According to MACE-MPA-0 (machine-learned potential), Ca2Pd2Bi in No. 15 has a volume of 24.0 A^3/atom.